harmonic transition-state theory on r2SCAN+rVV10//rev-vdW-DF2 predicts that the dissociation of adsorbed SiH3N(CH3)2 into adsorbed SiH2N(CH3)2 and H on the Ta-covered, Si-terminated TaSi2(10-12) surface (17.7 Ta nm⁻²) (in-plane cell area 1.53 nm²) (remark: the same calculation in rev-vdW-DF2 missed its lab check on clean surfaces' barriers; the layer has a lower arrangement that the search missed; may be too fast, as any rise to the separated fragments isn't counted) has a base-10 logarithm of the reactive sticking coefficient at 300 °C of 0.0.
PBE0-D3(BJ)/SMD//B3LYP-D4 with 12 explicit outer waters predicts that the aqueous equilibrium [La(C4H4O6)(H2O)7]⁺ ⇌ [La(C4H3O6)(H2O)6] + H2O + H⁺ (ligand, in any protonation state: L-tartrate) (remark: the same calculation in ωB97M-V/SMD missed its lab check; the method's mean absolute error on like measurements is 2.2 log units) has an acid dissociation exponent at 25 °C of 4.8.
GGA-PBEsol gives W in Pm-3n (A15-type, [111] tensile loading, transverse and shear stresses relaxed) (remark: the structure may change to another form before the highest stress) a true stress at 37.5% tensile strain of 31.2 GPa, a true stress at 40% tensile strain of 30.8 GPa and a true stress at 42.5% tensile strain of 30.3 GPa.
TASK predicts that oxygen vacancy with 2 incorporated hydrogen atoms near the interface of amorphous HfO2 on amorphous SiO2 (0.8 Å from interface 1 on the amorphous SiO2 side) (remark: one site in one model; the passivant doesn't stay bonded at the defect; an unsure charge correction; the same calculation in HSE06 missed its lab check) has a thermodynamic transition level ε(+4/+2) relative to the valence band maximum of amorphous HfO2 of 1.26 eV.
PBEsol on HSE06 geometries predicts that the C-Mg pair (C_Si–Mg_Si) in 4H-CSi (4H polytype, charge 0, spin 1, on the hexagonal site of Si and the quasi-cubic site of Si, about C1 symmetry, nucleus: Si with 4 C at 1.86 to 1.89 Å, 1.86 Å from the atom with the most spin) (remark: the ground state is unsure; the isotropic part lacks core polarization) has an isotropic HFCC of ²⁹Si of 12.4 MHz and an axial component b of the ²⁹Si hyperfine tensor (A∥ = a + 2b) of 0.15 MHz.
r2SCAN+rVV10 predicts that the band of the Hf-O stretch of OH bonded to Hf (mixed with the motion of the slab's own bonds; torsion of OH bonded to Hf; one mode per cell) at the reacting site before the step O-H* + ZrCl4 → O-ZrCl3* + HCl on hydroxyl-terminated monoclinic HfO2(-111) with 2.3 terminal and 2.3 bridged OH per nm² (in-plane cell area of 1.3 nm²) (remark: less sure, as it couples to atoms that were held) has a contrib. of named motion to band of 54 %.
r2SCAN molecular dynamics predicts that one impact of a neutral 25 eV Ar atom on β-Si3N4(0001) with 6.0 NH2 and 6.0 NH per nm² (incident along the normal, aimed at a point 0.1 Å from the highest Si atom, on a line that passes 0.52 Å from H 0.9 Å above the top and 0.98 Å from N at the top, slab at 0 K) (remark: one trajectory, not a mean) has a highest recoil energy among the slab's hydrogen atoms of 3.22 eV.
ωB97X-D3(BJ) predicts that an intermediate complex in the ligand exchange TaI5 + TiCl4 → TaClI4 + TiCl3I in the gas phase (singlet, with both the reactant and the product bonds) has a ΔS(298 K, 1 bar) relative to separated reactants of -179.0 J/(mol K), an I–Ti bond length (additional bond between the reactants) of 2.83 Å, an order of the additional iodine-titanium bond between the two reacting species from Mayer analysis of 0.58 and a net Hirshfeld charge on the first reactant moiety of 0.23 e.
r²SCAN gives the Ca-Sn pair (Ca_Ga–Sn_Ga) in hexagonal GaN (defect charge of 0) (remark: such values missed their lab check) a N 1s binding energy shift relative to defect-free bulk in the initial-state approximation (single atom 1.3 Å from the defect centre) of -0.40 eV, a N 1s binding energy shift relative to defect-free bulk in the initial-state approximation (single atom 2.3 Å from the defect centre) of -0.92 eV, an initial-state N 1s core-level shift (CLS) in binding energy vs. pristine bulk, mean over 2 atoms 2.6 Å from the defect centre of 0.46 eV, a N 1s binding energy shift relative to defect-free bulk in the initial-state approximation (single atom 3.3 Å from the defect centre) of -1.14 eV, a N 1s binding energy shift relative to defect-free bulk in the initial-state approximation (single atom 3.4 Å from the defect centre) of -1.15 eV and a N 1s binding energy shift relative to defect-free bulk in the initial-state approximation (single atom 3.6 Å from the defect centre) of 0.39 eV.
harmonic transition-state theory on rev-vdW-DF2 gives the surface reaction AlCl3(ads) → AlCl2(ads) + Cl(ads) on Al/Co-terminated CoAl(110) with 17.6 Co adatoms per nm² (in-plane cell area 0.91 nm²) (remark: this method missed its lab check on clean surfaces' barriers; an adsorbed state may be short-lived; it may split as it lands; no saddle was found on the path; may be too fast, as any rise to the separated fragments isn't counted; further bonds break past the saddle) a log10 of the forward rate constant in s⁻¹ at 200 °C of 10.5, a log10 of the forward rate constant in s⁻¹ at 300 °C of 11.1 and a log10 of the forward rate constant in s⁻¹ at 400 °C of 11.5.
r²SCAN gives an O atom (bonded to 2 Ga and 1 Zn; 3.38 Å from the defect) at interstitial H (charge -1; as H on metal; nearest metals Zn at 1.6 Å, Zn at 1.8 Å, Ga at 2.9 Å, Zn at 3.2 Å and Zn at 3.3 Å) in amorphous Ga-Zn mixed oxide with a molar Ga-to-Zn ratio of 1:1 (remark: such values missed their lab check; a learned potential made the glass; usually not the lowest form at this charge) a nuclear quadrupole coupling constant C_Q of ¹⁷O of 5.70 MHz and an electric field gradient asymmetry parameter of 0.55.
GGA-PBEsol gives C diffusion along the coincidence interface of Rh(111) with bcc Ta(110) (domain matching at 6:5 surface unit cells, 19.5° twist, Ta carrying strains of -0.4% and -2.4%) (remark: the same calculation in r2SCAN missed its lab check; an idealized interface; metastable, as the host can rebuild around the defect; the defect probably lies lower away from the interface) a segregation energy referenced to the solute's lowest-energy site in bulk Rh (negative values favor segregation) of -0.84 eV.
HISS predicts that an O vacancy near an interface of the Al2O3/SiO2/Si(001) stack (a-SiO2, 2.2 Å from interface 3, the 2nd SiO2/Al2O3 interface, 1 Al + 1 Si nearest neighbours) (remark: one site in one model; one charge is only metastable; the same calculation in HSE06 missed its lab check) has an Et − Ev (+2/0), Si of -0.55 eV and an Et − Ev (+1/0), Si of -1.23 eV.
r2SCAN on HSE06 geometries predicts that the Sn-vacancy pair (Sn_Ge–V_Si) in zinc blende Si0.5Ge0.5 (an ordered alloy, charge -1, spin 1/2, about Cs symmetry, nucleus: Ge with 3 Si at 2.39 to 2.45 Å and 1 Sn at 3.02 Å, with the most spin, mean of 2 alike) (remark: sensitive to the k-mesh) has a Voronoi spin population of the atom of 0.170 electrons.
LC-ωPBE-D3(BJ)/SMD//B3LYP-D4 gives the aqueous cleavage of the Ge-Ge bond of Ge(GeH3)(OH)2-GeH3 (a cluster model of germanium) by F⁻ (2 further explicit waters, etchant at 1 mol/L, associative path) (remark: this method missed its lab check; the change with temperature is unreliable; ωB97M-V's barriers for Ge and SiGe are far above those from measured etch rates) a log10 of the per-bond transition state theory rate in s⁻¹ at 80 °C in 1 M etchant of -6.2.
HSE06-D3(BJ)//r2SCAN+rVV10 predicts that the etch reaction BaF2(s) + 2 CH4(g) → Ba(CH3)2(g) + 2 HF(g) of bulk BaF2 crystal in Fm-3m (remark: only r2SCAN+rVV10 has a lab check's verdict) has an overall ΔE per removed atom of 9.60 eV.
r2SCAN+rVV10 predicts that a loss peak (mostly the umbrella of CH3 bonded to Si) in the infrared difference spectrum (after less before, reacting groups only, field normal to the surface, 20 cm-1 line width) of the step O-SiMe3* + SiH2Cl2 → O-SiH2Cl* + SiMe3Cl (earlier: SiMe3(NMe2) binds at O-H and loses NMe2 as HNMe2) on low-cristobalite SiO2(101) (single-silanol coverage: 4.9 nm⁻²) (in-plane cell area of 1.6 nm²) (remark: not checked against measurements; the product may have lower forms) has a lost infrared intensity, normalised to one cell and quoted for a single line of matching height of 16 km/mol.
HSE06 ΔSCF on r2SCAN geometries predicts that the vacancy-H pair (V_P–H_i) in 3C-GaP (charge 0, atom: P with 4 Ga at 2.37 to 2.41 Å, 3.7 Å from the defect) (remark: such values missed their lab check, which had only other elements; one k-point can split like atoms by about 0.3 eV) has a P 2p core-level shift (CLS) referenced to the ideal bulk crystal of 0.13 eV.
LAK on r2SCAN geometries gives an O atom (bonded to 4 Zn; 3.16 Å from the defect) at interstitial H (charge +1; as a hydroxyl; nearest metals Zn at 2.4 Å, Zn at 2.4 Å, Zn at 2.5 Å, Zn at 2.7 Å and In at 2.7 Å) in amorphous In-Ga-Zn oxide (In:Ga:Zn = 1:1:4) (remark: such values missed their lab check; a learned potential made the glass; the sign means little, as η is near 1) a nuclear quadrupole coupling constant C_Q of ¹⁷O of 2.01 MHz.
DD-PBE0 on HSE06 geometries gives Be on Ga's site next to Ge on Ga's site in beta-Ga2O3 in C2/m (charge +1, spin 1/2, on the Ga site with 4 O at a mean 1.84 Å and the Ga site with 4 O at a mean 1.84 Å, about C1 symmetry, nucleus: Ga with 6 O at 1.91 to 2.09 Å, 2.09 Å from the atom with the most spin) a ⁶⁹Ga quadrupole coupling constant of -19.5 MHz and a Voronoi spin population of the atom of -0.007 electrons.
r2SCAN+rVV10 predicts that a top Cr atom (originally bonded to 5 F) carrying 2 NMe2 (the surface has 2 F fewer) on (01-12) CrF3 at the fivefold site (surface area of 1.27 nm² per cell) (remark: a state may be metastable; another spin state is close in energy) has a Bader charge q of the chromium atom of 1.87 e, a sum of the Bader charges of the ligands of -0.69 e, a distance the Cr atom is displaced outwards of 2.28 Å, a shortest Cr–surface bond length of 1.92 Å and a number of surface atoms still bonded to the Cr atom of 2.
r2SCAN+rVV10 predicts that the band of the O-H stretch of hydrogen-bonded OH bonded to Hf and two La (one mode per cell) at the reacting site before the step O-H* + O-HfCl3* → (O)2HfCl2* + HCl (earlier: HfCl4 binds at O-H and loses Cl as HCl) on hydroxylated hexagonal La2O3(0001), with 10.0 OH per nm² (1.2 nm² cell) (remark: one of several forms of this termination) has a mean bond distance of the stretching bonds of 0.972 Å, a longitudinal Cartesian force constant between the bonded atoms of 44.5 eV/Å² and a hydrogen-to-oxygen distance in the hydrogen bond of 2.09 Å.
r²SCAN predicts that B on O's site in bixbyite In2O3 in Ia-3 (charge +5, B relaxed off the site, like an interstitial beside a vacancy) has a d(B–O) for the 2 closest O neighboring B or its starting site of 1.47 Å, a spring constant for stretching between boron and each of the 2 closest oxygen atoms adjacent to it or to its initial position of 12.0 eV/Å², a 3rd shortest B–O distance, counting neighbors of B and of its unrelaxed position of 1.50 Å, a radial force constant for the 3rd shortest B–O contact (counting O atoms neighbouring B or its unrelaxed site) of 8.6 eV/Å², a 4th shortest B···O contact distance among O atoms adjacent to B or to its initial position of 1.51 Å and a k_stretch(B–O) for the 4th closest O to B among those adjacent to it or to its initial site of 7.8 eV/Å².
rev-vdW-DF2//r2SCAN+rVV10 predicts that the reaction Al(SCH3)3* → Al vacancy + Al(SCH3)3(g) at a top Al atom (originally bonded to 6 F) on (01-12) surface of α-AlF3 at its hexacoordinate site (surface area of 1.92 nm² per cell) (remark: not checked against measurements; a state may be metastable) has an etch product desorption energy of 3.85 eV.